DFT results

Task: estimate the r2SCAN+rVV10 result for the reaction O-[C3H9Si]* + ZrCl4 → O-ZrCl3* + [C3H9Si]Cl at a full inhibitor layer of (dimethylamino)trimethylsilane (bound by SiMe3(NMe2) + H* → SiC3H9* + C2H7N; 2.5 per nm²) on non-crystalline HfO2 with 6.7 surface OH groups per square nanometer (1.19 nm² cell) (remark: one patch of a glass that a learned potential made).
Answer: d_TS(Si–Cl), reacting atoms 2.55 angstrom, d_TS(Zr–O), reacting atoms 2.04 angstrom, d_TS(Si–O), reacting atoms 2.31 angstrom and d_TS(Zr–Cl), reacting atoms 2.49 angstrom

Q: What does rev-vdW-DF2//r2SCAN+rVV10 give for HfCl4 adsorbed on a full inhibitor layer of p-toluidine (bound by toluidine → C7H8N* + ½ H2; 1.9 per nm²) on bare Ru(0001) (1.57 nm² cell) (remark: not checked against measurements)?
A: The molecular adsorption energy (negative if bound) is -0.87 eV.